First-principles data

Calculations on a (10-10)-oriented surface of Mg3RhCu2In3 (P-62m, hexagonal) (t_film = 13.1 Å) with r2SCAN yield a surface energy of 0.9 J m-2.